DFT results

formula, symmetry, system, method, result
Na8GeAs4, Fd-3m, "O on As's site, in the growth that favours it most", r2SCAN with HSE06 band edges, formation energy with Fermi level at valence band top (charge +1) 0.77 eV; formation energy with Fermi level at valence band top (charge 0) 1.45 eV
Zn2SeS, P-4m2, N on Se's site, r2SCAN with HSE06 band edges, transition level above valence band (0/-1) 0.10 eV; transition level below conduction band (0/-1) 2.66 eV